Calculated properties

compound; symmetry; method; result
Ag4Cl3F2; C2/c; r²SCAN; "mean Ag Bader volume 19.2 Å3; mean Cl Bader volume 26.9 Å3; mean F Bader volume 14.0 Å3"
yttrium palladium fluoride YPdF5; P-1; r²SCAN; "mean Y Bader volume 12.5 Å3; mean Pd Bader volume 20.0 Å3; mean F Bader volume 16.0 Å3"